Calculated properties

## InGaZnO4 (P2/m), Li on Zn's site next to Zn on Ga's site, Ga and Zn ordered in rows, charge +1, spin 3/2, about C1 symmetry, nucleus: Ga with 5 O at 1.87 to 2.14 Å, 1.91 Å from the atom with the most spin
HSE results
remark: the sign means little, as η is near 1
⁶⁹Ga nuclear quadrupole coupling eQV_zz/h: -13.4 MHz
quadrupolar asymmetry parameter ηQ: 0.91

## OH-terminated α-cristobalite SiO2(101) bearing 4.9 single Si–OH groups per square nanometer, C atom (in C6H18SbSi2Sn; bonded to 3 H and Si; one of 6 alike) of the adsorbed product of the step O-SnCl* + Sb(SiMe3)3 → O-Sn(Sb(SiMe3)2)* + SiMe3Cl (earlier: SnCl2 binds at O-H and loses Cl as HCl), θ = 0.61 nm⁻²
PBEsol ΔSCF on r2SCAN+rVV10 geometries results
remark: its lab check passed, but had no case like this; the product may have lower forms; less sure, as electrons probably drifted into a level that the hole pulls down
binding energy Eb of the carbon 1s level with respect to the vacuum level of the surface without adsorbates (calibrated to one measured line): 289.39 eV

## pristine Ru(0001), band of the W-C stretch of C bonded to O and W (mixed with the skeletal bend at C bonded to O and Ru; 2 modes per cell) at the reacting site after the step W(CO)5* → W(CO)4* + CO* (earlier: W(CO)6 dissociates at its bond to CO), cell area 1.0 nm²
r2SCAN+rVV10 results
remark: the product may have lower forms
average length of the bonds undergoing the stretching vibration: 2.028 angstrom
Cartesian interatomic force constant along the bond: 9.7 eV/Å²
relative weight of the specified vibration in the band: 53 %

## interstitial O2 molecule in a-InGaZnO of composition In:Ga:Zn = 2:1:3, adjacent to a void, where the 0 charge state is a spin-triplet O2 molecule with one O coordinated to no cation and the other to Zn at 2.39 Å, Fermi energy at the conduction band edge, with respect to gaseous O2
DD-PBE0 results
remark: a learned potential made the glass; not checked against measurements, and a related check on crystals missed; without dispersion; one site in one model; includes a lasting rearrangement of the glass
E^f (q = 0): 1.61 eV
E^f (q = -1): 0.46 eV

## bare, unpassivated (101) surface of the anatase polymorph of TiO2, surface O atom (bonded to 2 Ti, and to Si of the adsorbate; 0.2 Å above the adsorbate-free surface's top heavy atom) beside reacted SiH2I2 (split into H2ISi (on O and Ti) and I (on Ti)), θ = 0.86 nm⁻²
r2SCAN ΔSCF on r2SCAN+rVV10 geometries results
remark: its lab check passed, but had no case like this; other products may be lower
binding energy Eb of the oxygen 1s level with respect to the vacuum level of the surface without adsorbates (calibrated to one measured line): 536.64 eV
O 1s binding energy shift relative to the substrate peak: 1.06 eV
O 1s initial-state shift vs. the substrate line: 0.27 eV
relaxation contribution to the O 1s chemical shift with respect to the substrate peak: 0.79 eV

## transition state for the gas-phase ligand-exchange reaction InCl3 + GeH4 → InHCl2 + GeH3Cl, along the singlet reaction coordinate
ωB97X-D3(BJ) results
magnitude of the imaginary vibrational frequency: 347 1/cm
additional inter-reactant In–Ge bond distance: 3.18 angstrom
MBO of the extra In–Ge bond between the two reactants: 0.18
net charge of the first reactant fragment from Hirshfeld population analysis: -0.14 e

## Si(100)-(2×1), with one H on each dimer atom, then modified (added HCl: 5.1 per nm²), recoil ejection of Cl from the surface, kick along the outward normal to the Cl atom, which has 1 Cl-Si bond to the surface and is outermost, 1.18 nm² cell at 0 K, one trajectory after a recoil of 4.585 eV, the departing fragment being the kicked atoms with any ligands that hung on them, less any that have broken away
r2SCAN molecular dynamics results
rise of the departing fragment at 10.37 fs: 0.51 angstrom
rise of the departing fragment at 22.62 fs: 1.03 angstrom
rise of the departing fragment at 38.02 fs: 1.56 angstrom
rise of the departing fragment at 60.02 fs: 2.01 angstrom
rise of the departing fragment at 123.82 fs: 2.50 angstrom
rise of the departing fragment at 233.82 fs: 3.02 angstrom

## amorphous In-Ga oxide (In:Ga = 1:5), Ga atom (bonded to 4 O at 1.83 to 1.86 Å), defect-free, quenched sample 7
HSE06 on r2SCAN geometries results
remark: such values missed their lab check; a learned potential made the glass
nuclear quadrupole coupling constant C_Q of ⁷¹Ga: 17.1 MHz

## bare Mo(110) surface, C atom (bonded to H and 2 C, and to 3 Mo of the surface) of intact adsorbed Ru(EtCp)2, θ = 0.89 nm⁻²
r2SCAN ΔSCF on r2SCAN+rVV10 geometries results
remark: its lab check passed, but had no case like this; partly dissociated, with a bond stretched by over 18%
C 1s core-level binding energy relative to EF (calibrated against one experimental peak): 284.44 eV

## bare Ir(111), C atom (in C5H5; bonded to H and 2 C, and to Ir of the surface; one of 5 alike) of reacted MgCp2 (split into C5H5Mg (on Ir) and C5H5 (on Ir)), coverage 0.98 per nm²
PBEsol ΔSCF on r2SCAN+rVV10 geometries results
remark: its lab check passed, but had no case like this; other products may be lower
C 1s core-level binding energy relative to EF (calibrated against one experimental peak): 284.31 eV

## CHCHCC* → C2H2* + C2* on Al-terminated Ni2Al3(10-11)
rev-vdW-DF2 results
remark: not checked against measurements
ΔE_rxn (species adsorbed separately): 0.30 eV

## Si in place of one N atom 4.3 Å below the TiN(100) surface
rev-vdW-DF2 results
remark: this method missed its lab check on pure metals; run without spin, though it may be magnetic
replacement energy of N by Si, with solid Si as the Si source and gaseous NH3 minus 3/2 H2 as the N reservoir: 6.08 eV

## Pd in place of one Si atom 4.6 Å below the Si/Ti-terminated C54-TiSi2(131) surface, axes a < b < c
BEEF-vdW on rescaled rev-vdW-DF2 geometries results
remark: the same calculation in rev-vdW-DF2 missed its lab check on pure metals
formation energy of substitutional Pd on the Si site (referenced to the elemental solids): 1.28 eV

## InAs (F-43m) with Pb on 1.56% of the In sites (2.8×10²⁰ cm⁻³), periodic array of neutral dopants, at the undoped r2SCAN+rVV10 lattice, no spin-orbit coupling
TASK on r2SCAN geometries results
remark: the same calculation in HSE06 missed its lab check; dopant states pin the Fermi level, so the carrier count is an estimate
optical bandgap increase with EF raised rigidly in the undoped host bands to give the same electron count: 0.509 eV
optical mass m_opt of the unperturbed host bands filled to the same electron concentration: 0.105 m0
unscreened plasma energy Ep for an equal density of conduction electrons in the frozen band structure of the undoped crystal: 0.605 eV

## tungsten (110) (clean starting surface, added hydrogen coverage 10.6 nm⁻²), recoil ejection of WH from the surface, WH with its shared ligands kicked outward normal to the surface, its W bonded to 10 surface W and 2 surface H atoms, its H atoms making 2 bonds to surface W, W 1.06 Å under the uppermost atom, 0.85 nm², 0 K, one run at 11.46 eV recoil, fragment being the kicked atoms carrying any ligands that held on, minus any that split away
r2SCAN molecular dynamics results
maximum restoring force on the departing fragment: 4.27 eV/Å
rise of the departing fragment at the greatest force: 0.68 angstrom

## O vacancy in the near-interface region of amorphous Al2O3 on (001)-oriented bixbyite In2O3, distance into bixbyite In2O3 from interface 2: 7.2 Å, site with 4 In bonds
HSE results
remark: one site in one model
net spin magnetic moment in charge state +2: 0.00 μB
shortest In-In distance across the vacancy in charge state +2: 3.57 angstrom